* amorphous InGaZnO_x (In/Ga/Zn molar ratio 1/1/2), Ga atom (bonded to 4 O; 3.08 Å from the defect) at interstitial H (charge +1; as a hydroxyl; nearest metals In at 2.7 Å, In at 2.8 Å, Zn at 2.9 Å, Zn at 2.9 Å and Ga at 3.1 Å): r2SCAN (remark: such values missed their lab check; a learned potential made the glass) NQCC C_Q for Ga-71 -12.5 MHz, η (EFG) 0.71
* Ti2CN (space group I41/amd, no. 141), gallium replacing titanium (Ga(Ti)), ordered alloy: PBEsol on r2SCAN geometries (remark: not checked against measurements) Ga impurity formation energy, referenced to bulk Ga and bulk Ti 4.67 eV
* diffusion of the Cu self-interstitial along the Σ5 (310)[001] symmetric tilt grain boundary in θ-CuAl2: RPBE (remark: not checked against measurements) migration barrier along [001] 1.00 eV, migration barrier along [1-30] 1.51 eV, migration barrier along the easiest direction, referenced to bulk 0.40 eV, migration barrier in the easiest direction minus the bulk's, plus the segregation energy -0.52 eV
* zinc-blende GaAs, tantalum replacing gallium (Ta(Ga)), charge 0, spin 1, about Td symmetry, nucleus: Ta with 4 As at 2.52 Å, part of the defect and with the most spin: HSE06 (remark: transition-metal guests' couplings missed their lab check; much of the isotropic part may be the PAW potential's error; the PAW potential made test molecules' isotropic parts too large; the orbital term is left out, and may be large; the isotropic part lacks core polarization; in a test radical the isotropic part was over 25% off the all-electron value) A(¹⁸¹Ta) principal component (smallest in magnitude) -132 MHz, ¹⁸¹Ta principal hyperfine constant of second-largest magnitude -132 MHz, tantalum-181 principal hyperfine parameter of greatest magnitude -132 MHz
* regular Si atom (as a self-trapping site) near the interface of amorphous SiO2 on amorphous InGaZnO4 (model 2), 6.1 Å into the amorphous SiO2 from interface 2, at a site bonded to 4 O, Fermi level at the VBM of amorphous InGaZnO4: HISS (remark: one site in one model; not checked against measurements) energy to form charge state 0 from the neutral as-built site 0.00 eV
* Cl diffusion along the Σ5 (001) twist grain boundary in fcc Cu: RPBE (remark: the same calculation in r2SCAN missed its lab check) segregation energy from the energetically most favorable site in bulk copper (negative if exothermic) -0.82 eV
* Ni2Si (space group Pnma, no. 62), interstitial phosphorus (P(i)), P on the Si site with the host atom pushed off it, p(PH3) = p(H2) = 1 bar, assuming no compound formation: r2SCAN (remark: not checked against measurements; the lowest interstitial has a host atom off its site, which may take a high barrier to reach; in the undisturbed crystal it would dissolve less, bind to vacancies more strongly and perhaps move faster) log10 of the phosphorus solubility (atoms per host atom) at 100 °C -43.7, log10 of the phosphorus solubility (atoms per host atom) at 400 °C -24.2, log10 of the phosphorus solubility (atoms per host atom) at 800 °C -15.0
* conversion of surface-bound cyclo[CH(O)CHCHCH2CHCH] to cyclo[CH(O)CHCHCHCHCH] by O adatoms, with OH* as co-product, on Rh(100): r2SCAN+rVV10//rev-vdW-DF2 (remark: the same calculation in rev-vdW-DF2 missed its lab check) ETS − EIS, with the reactants adsorbed separately as the initial state 1.10 eV
* 4H-SiC (space group P63mc), B on C's site next to Mg on Si's site, on the quasi-cubic site of C and the quasi-cubic site of Si, net spin 1 μB at charge +2 and 2 μB at charge +1: r2SCAN (remark: it has rearranged away from the named sites; one charge is never the lowest (negative U); the same atoms are lower as another defect; from an extrapolated curve; such barriers missed their lab check, and real ones can be far lower) classical e⁻ capture barrier (CCD curve crossing, q_initial = +2) 0.67 eV, classical h⁺ capture barrier (CCD curve crossing, q_initial = +1) 0.43 eV
* reaction Ru(CH2CHCHCH2)(PhEt)* → Ru(PhEt)* + CH2CHCHCH2* on Ru(0001) precovered with 5.0 O per nm², 1.59 nm² cell, PhEt: ethylbenzene: harmonic transition-state theory on r2SCAN+rVV10//rev-vdW-DF2 (remark: the same calculation in rev-vdW-DF2 missed its lab check on clean surfaces' barriers; a pose with a barely broken bond is lower; an adsorbed state may be short-lived; the barrier may be far too high, as the path may not begin at the reactant's lowest pose; DFT didn't follow the whole path; may be too fast, as any rise to the separated fragments isn't counted) log10 of the forward rate constant in s⁻¹ at 200 °C 0.3, log10 of the forward rate constant in s⁻¹ at 300 °C 2.8, log10 of the forward rate constant in s⁻¹ at 400 °C 4.5
* ScAl7N8 (space group Cm, no. 8), niobium replacing aluminum (Nb(Al)), chemically ordered alloy, 2a site, 4 N neighbors, mean bond length 1.91 Å: r2SCAN with HSE06 band edges (remark: less sure for a partly filled d or f shell; the host's gap may be too narrow) (2+/+) double donor level above the valence band 2.95 eV, (2+/+) double donor level below the conduction band 2.39 eV, (+/0) donor level above the valence band 3.54 eV, (+/0) donor level below the conduction band 1.80 eV, (0/-) acceptor level above the valence band 4.80 eV, (0/-) acceptor level below the conduction band 0.54 eV
* Janus monolayer Si2STe of SnS type with Si–S in the top sublayer and Si–Te in the bottom sublayer, energy minimum from a 3 × 1 cell search, on the polar lattice, sym. P1: r2SCAN+rVV10 (remark: not checked against measurements; the gap closes away from the polar form, so it's sensitive to the k-mesh; only roughly relaxed, and may have returned to the polar or another known form) relative energy E_rel with the polar configuration as reference -541.00 meV per 4-atom cell